DFT results

Within HSE06 on r²SCAN geometries, a Ga atom (bonded to 4 O; 2.30 Å from the defect) at interstitial H (charge +1; as a hydroxyl; nearest metals Ga at 2.3 Å, Zn at 2.4 Å, Zn at 2.5 Å, Ga at 2.7 Å and Ga at 2.8 Å) in Ga-Zn-O in the amorphous phase (Ga:Zn at. ratio 1:1) (remark: such values missed their lab check; a learned potential made the glass; the sign means little, as η is near 1) is found to have a quadrupole interaction constant C_Q of the ⁷¹Ga nucleus of 13.6 MHz. Within optB86b-vdW on r²SCAN geometries, Be diffusing by the vacancy mechanism in N1 Ta2 (P3̄1m) (replacing tantalum, with a tantalum-site vacancy as its partner) (remark: not checked against measurements; activation energies built on it missed their lab check) is found to have an in-plane migration barrier, (001) plane of 3.15 eV, an upper bound on the migration barrier for three-dimensional diffusion of 3.39 eV and a highest saddle-point energy for solute jumps, relative to the most stable solute–vacancy pair of 3.15 eV. Within HSE06, W_Ga with an additional H near the a-SiO₂/a-InGaZnO₄ interface, model 2 (a-InGaZnO₄ side of interface 1, d = 1.8 Å) (remark: one site in one model) is found to have a total spin magnetisation in charge state 0 of 0.00 μ_B. An O atom (bonded to 3 In and 1 Zn; 2.75 Å from the defect) (the lower in coupling of 2 such) at an O vacancy with one H 2.5 Å away (charge -1; as H on metal; the missing O was bonded to 2 In, 1 Ga and 1 Zn; the metals nearest to the vacant site are In at 1.8 Å, In at 1.9 Å, In at 2.7 Å, In at 3.3 Å and Ga at 3.6 Å) in amorphous phase of In-Ga-Zn-O with 5:1:3 cation stoichiometry was studied in r2SCAN (remark: such values missed their lab check; a learned potential made the glass; it may ionize in a larger cell; metals trap two of the electrons, and in HSE06 such forms are almost never as stable as charge +1), where its ¹⁷O quadrupolar coupling constant C_Q equals 0.67 MHz and its quadrupolar asymmetry equals 0.83. Within LAK on r²SCAN geometries, β-Ga2O3 (C2/m) with Ta on 8.33% of the Ga sites (3.2×10²¹ cm⁻³) (periodic array of neutral dopants, site beside 6 O, at the undoped r2SCAN lattice, site symmetry m, no spin-orbit coupling) (remark: not checked against measurements; dopant states pin the Fermi level, so the carrier count is an estimate) is found to have an E − E_VBM of the second-lowest majority-spin Ta d level in the conduction band, band average of 5.10 eV, an onset of the second-lowest majority-spin Ta d-derived conduction-band level above the VBM of 4.72 eV, a maximum energy of the second-lowest majority-spin Ta d level within the conduction band above the VBM of 5.48 eV, an occupation of the second-lowest Ta-d state within the conduction band (majority-spin channel) of 23 % and a localisation on Ta of the next-to-lowest majority-spin Ta d level in the conduction band of 70 %. Interstitial C (Cᵢ) in N1 Ti1 (Fm3̄m) (alternative low-energy site, C replacing and ejecting N, 1 N neighbours, displaced N host atoms, 0.44 Å from the closest ideal N position) was studied in r2SCAN, where its C Bader charge equals -0.56 e and its V_Bader(C) equals 8.3 Å³. Within harmonic transition-state theory on rev-vdW-DF2, *CCO → *C2 + *O over Ir(100) (remark: this method missed its lab check on barriers) is found to have a base-10 logarithm of the forward reaction rate constant in s⁻¹ at 200 °C of -14.0, a base-10 logarithm of the forward reaction rate constant in s⁻¹ at 300 °C of -9.5, a base-10 logarithm of the forward reaction rate constant in s⁻¹ at 400 °C of -6.3 and a log10 of the site-normalized backward rate constant in s⁻¹ at unit coverages, 300 °C of -0.3. Within r²SCAN+rVV10, the band of the Si-O stretch of OH bonded to Al and Si (one mode per cell) at the reacting site before the step Al-O-H* + HfCl4 → Al-O-HfCl3* + HCl (earlier: AlMe3 monomer binds at O-H and loses Me as CH4, then H2O replaces the grafted group's Me with OH, releasing CH4 (twice)) on α-cristobalite SiO₂(101) surface with 4.9 single silanol groups per nm² (cell covering 1.6 square nanometres) is found to have a mean length of the bonds involved in the stretch of 1.690 Å and a bond-parallel Cartesian force constant k_∥ between the two bonded atoms of 17.6 eV/Å². An O atom (bonded to 1 Ga and 2 Zn; 3.69 Å from the defect) at an O vacancy (charge +2; the missing O was bonded to 2 Ga and 2 Zn; nearest metals Zn at 2.1 Å, Ga at 2.2 Å, Ga at 2.5 Å, Zn at 2.6 Å and Zn at 3.1 Å) in Ga-Zn-O in the amorphous phase (Ga:Zn at. ratio 1:2) was studied in LAK on r²SCAN geometries (remark: such values missed their lab check; a learned potential made the glass; includes a lasting rearrangement of the glass), where its ¹⁷O quadrupolar coupling constant C_Q equals 4.64 MHz. Within r2SCAN, a self-supporting film (orientation (111), thickness 1.1 nm) of Os1 Si1 (Pm3̄m) (13 atomic planes, both outermost planes Si, [101̄] transport at 300 K) (remark: not checked against measurements) is found to have a ballistic-limit G/W of 8.16 G₀/nm, an area-specific ballistic conductance G_bal/A of 0.573 ×10¹⁵ S/m², a bulk-normalized ballistic conductance per area of 1.25 and a bulk-normalized conductivity (CRTA, same τ as bulk) of 0.928. Within DD-PBE0 on HSE06 geometries, Pt on Si's site next to Te on Si's site in diamond cubic Si (Fd-3m) (charge +1, spin 1/2, about Cs symmetry, nucleus: Pt with 3 Si at 2.32 to 2.33 Å and 1 Te at 2.59 Å, part of the defect and with the most spin) is found to have a Voronoi spin population of the atom of 0.210 electrons. Within r2SCAN, the Co-F complex formed by replacing two Cu atoms with one Co and one F in Cu (Fm3̄m) (supercell of 108 sites, pair distance 2.09 Å, ideal sites 2.53 Å apart, 4 shared host neighbours) (remark: this method missed its lab check on indium's pairs in Cu and Ag; a lower filling of the d orbitals may be missing) is found to have an E_b (positive if bound) of 0.065 eV. sphalerite-structure AlN:(Sr,Hf) with 8.33 at.% Sr and 8.33 at.% Hf relative to all cations (no applied stress, one SQS realization with cell contents Al₄₀Sr₄Hf₄N₄₈) was studied in r²SCAN+rVV10 (remark: not checked against measurements), where its total energy difference with respect to the wurtzite phase equals 51.5 meV per formula unit. A Zn atom (neighbours O at 1.84, 1.91 and 1.92 Å; nearest metal Zn at 2.98 Å; 2.73 Å from the defect) at interstitial H (charge +1; as a hydroxyl; nearest metals Zn at 2.4 Å, In at 2.5 Å, Zn at 2.5 Å, In at 2.6 Å and Zn at 2.7 Å) in amorphous phase of In-Ga-Zn-O with 1:1:4 cation stoichiometry was studied in r²SCAN ΔSCF (remark: not checked against measurements; a learned potential made the glass; includes a lasting rearrangement of the glass; without the cell's charged background, about 0.2 eV higher per unit of positive charge), where its Zn 2p binding energy relative to the average for zinc in the defect-free film equals 0.37 eV. Within rev-vdW-DF2 on r²SCAN+rVV10 geometries, the reaction Ge-S + H2S → Ge-SH + H-S of one molecule with one Ge-S bond in amorphous GeS₂ network (typical-bond average, N = 3) (remark: barely checked against measurements; a learned potential made the glass; probably about 0.2 eV too low, to judge by coupled cluster on molecules) is found to have a reaction barrier measured from the free molecule and the empty glass of 1.06 eV and a reaction barrier measured from the molecule's most stable state beside the bond of 0.88 eV. ZnO:Se (wurtzite, 2.08% of anion sites substituted) (zero stress, Zn₄₈O₄₇Se supercell, lowest-energy unconstrained polarization switching path found for 48 formula units) was studied in r²SCAN+rVV10, where its transition-state cell volume normalized per cation site equals 24.26 Å³, its saddle-point c/a ratio equals 1.615 and its calculated electronic band gap (at the transition state) equals 1.15 eV.